Q: What does r2SCAN+rVV10 give for K2Al4GeSiAs2 [P3m1]?
A: The ρ is 3.03 g/cc, the formation energy with respect to competing phases is 6 meV per atom and the cohesive energy is 3.58 eV/atom.

Task: estimate the r²SCAN result for LiY₂Au₆ [I4/mmm].
Answer: ρ 12.80 g/cc, cohesive energy 4.06 eV/atom and density of states at the Fermi energy 0.29 per eV per atom

Task: estimate the r2SCAN+U result for BaCu₁₄O₈ [P3₁21].
Answer: ρ 5.94 g/cc and formation energy with respect to competing phases 35 meV per atom

Q: What does r2SCAN+U+rVV10 give for Ni6CrO8 [Cmmm]?
A: The ρ is 6.21 g/cc and the formation energy with respect to competing phases is 40 meV per atom.

Q: What does r²SCAN give for GeSi₄Se₆ [F-43m]?
A: The ρ is 3.62 g/cc.

Q: What does r2SCAN+rVV10 give for ZnGa₄Sb₄Te [P1]?
A: The ρ is 5.59 g/cc, the formation energy with respect to competing phases is 38 meV per atom and the cohesive energy is 2.98 eV/atom.

Q: What does r2SCAN+rVV10 give for nitrosyl tetrafluoroborate ((NO)(BF₄)) [P2₁2₁2₁]?
A: The ρ is 2.46 g/cc, the formation energy with respect to competing phases is -79 meV per atom and the cohesive energy is 4.58 eV/atom.
Experiment gives (NO)(BF4) (orthorhombic, Pnma) a density of 2.185 g/cm³.

Q: What does r²SCAN give for V₅WSi₂ [P-4m2]?
A: The ρ is 7.82 g/cc, the cohesive energy is 5.56 eV/atom and the density of states at the Fermi energy is 1.134 per eV per atom.

Q: What does r²SCAN give for Ni3Pd5 [P4/mmm]?
A: The ρ is 10.92 g/cc, the formation energy with respect to competing phases is 18 meV per atom, the cohesive energy is 4.29 eV/atom and the density of states at the Fermi energy is 0.99 per eV per atom.

Task: estimate the r2SCAN+rVV10 result for Ba2BiCdO6 [R-3].
Answer: ρ 7.54 g/cc, formation energy with respect to competing phases 60 meV per atom, cohesive energy 4.46 eV/atom and density of states at the Fermi energy 0.36 per eV per atom

Q: What does r2SCAN+rVV10 give for Ba₃NTe [Pm-3m]?
A: The ρ is 5.69 g/cc, the formation energy with respect to competing phases is 128 meV per atom, the cohesive energy is 3.91 eV/atom and the density of states at the Fermi energy is 0.47 per eV per atom.

Task: estimate the r²SCAN result for CaAg₄Sb₂ [R-3m].
Answer: ρ 7.58 g/cc, formation energy with respect to competing phases 22 meV per atom, cohesive energy 2.99 eV/atom and density of states at the Fermi energy 0.13 per eV per atom

Task: estimate the r2SCAN+rVV10 result for Sn3SbTe2 [P-3m1].
Answer: ρ 6.68 g/cc, formation energy with respect to competing phases 27 meV per atom, cohesive energy 3.17 eV/atom and density of states at the Fermi energy 0.51 per eV per atom

Task: estimate the r²SCAN result for Pb₆SiO₈ [P31c].
Answer: ρ 7.63 g/cc, formation energy with respect to competing phases 10 meV per atom and cohesive energy 4.57 eV/atom

Q: What does r²SCAN give for Mg₂AsP [P2₁2₁2₁]?
A: The ρ is 3.01 g/cc, the formation energy with respect to competing phases is 135 meV per atom and the cohesive energy is 2.98 eV/atom.

Task: estimate the r2SCAN+U result for Ba₃CrO₅ [P4/ncc].
Answer: ρ 5.77 g/cc and formation energy with respect to competing phases -10 meV per atom

Task: estimate the OFR2 result for V2CoNi [I4/mmm].
Answer: ρ 8.01 g/cc and density of states at the Fermi energy 0.96 per eV per atom

Q: What does r2SCAN+U give for MgMnTi₂O₆ [R3]?
A: The ρ is 4.26 g/cc and the formation energy with respect to competing phases is 3 meV per atom.

Q: What does r2SCAN+rVV10 give for Al₂WSiON₄ [P3m1]?
A: The ρ is 6.01 g/cc, the formation energy with respect to competing phases is 67 meV per atom and the cohesive energy is 6.33 eV/atom.

Q: What does r²SCAN give for lithium peroxide (Li₂O₂) [Pbca]?
A: The ρ is 2.21 g/cc and the cohesive energy is 3.68 eV/atom.
Experiment gives Li2O2 (hexagonal, P63/mmc) a density of 2.31 g/cm³ (298 K).

Q: What does r2SCAN+rVV10 give for ZrN [P63/mmc]?
A: The ρ is 7.28 g/cc, the formation energy with respect to competing phases is -101 meV per atom, the cohesive energy is 7.42 eV/atom and the density of states at the Fermi energy is 0.10 per eV per atom.
In the lab, ZrN (B1, Fm-3m) shows a density of 7.3 g/cm³ (X-ray). In the lab, ZrN (NaCl type, Fm-3m) shows a cohesive energy of 7.25 eV per atom.

Task: estimate the r²SCAN result for ZnBe3Te4 [I212121].
Answer: ρ 5.20 g/cc, formation energy with respect to competing phases 13 meV per atom and cohesive energy 3.22 eV/atom

Q: What does r²SCAN give for Co₅Be₃GeSi [P4/nmm]?
A: The ρ is 7.41 g/cc, the formation energy with respect to competing phases is 9 meV per atom, the cohesive energy is 4.68 eV/atom and the density of states at the Fermi energy is 0.24 per eV per atom.

Q: What does r²SCAN give for Ta₂WRe [P4/nmm]?
A: The ρ is 18.43 g/cc, the formation energy with respect to competing phases is -5 meV per atom, the cohesive energy is 8.13 eV/atom and the density of states at the Fermi energy is 0.28 per eV per atom.

Task: estimate the r²SCAN result for LiZr₃TaN₆ [Fdd2].
Answer: ρ 6.65 g/cc, formation energy with respect to competing phases 106 meV per atom and cohesive energy 6.54 eV/atom

Q: What does r²SCAN give for Mg₂Cu₃Zn [P6₃/mmc]?
A: The ρ is 5.87 g/cc, the formation energy with respect to competing phases is -3 meV per atom, the cohesive energy is 2.94 eV/atom and the density of states at the Fermi energy is 0.34 per eV per atom.

Task: estimate the r2SCAN+rVV10 result for BaB₂Se₆ [Cmce].
Answer: ρ 4.71 g/cc, formation energy with respect to competing phases 6 meV per atom and cohesive energy 4.14 eV/atom

Task: estimate the r²SCAN result for LCO (LiCoO₂) [Fd-3m].
Answer: ρ 5.14 g/cc, formation energy with respect to competing phases -51 meV per atom and cohesive energy 4.75 eV/atom
In the lab, LiCoO2 (α-NaFeO2 type, R-3m) shows a density of 5.06 g/cm³ (theoretical density of the crystal).

Q: What does r²SCAN give for Tc8RhGe [Amm2]?
A: The ρ is 11.26 g/cc, the formation energy with respect to competing phases is 21 meV per atom, the cohesive energy is 6.03 eV/atom and the density of states at the Fermi energy is 0.70 per eV per atom.

Task: estimate the r²SCAN result for LaPdSb [P6₃mc].
Answer: ρ 7.96 g/cc, cohesive energy 4.79 eV/atom and density of states at the Fermi energy 0.138 per eV per atom

Task: estimate the r²SCAN result for MgTiTaCuAl₄ [Pmm2].
Answer: ρ 5.66 g/cc, cohesive energy 4.33 eV/atom and density of states at the Fermi energy 0.321 per eV per atom

Q: What does r²SCAN give for Ni2SnAs [Pmmn]?
A: The ρ is 8.38 g/cc, the formation energy with respect to competing phases is -26 meV per atom, the cohesive energy is 4.14 eV/atom and the density of states at the Fermi energy is 0.62 per eV per atom.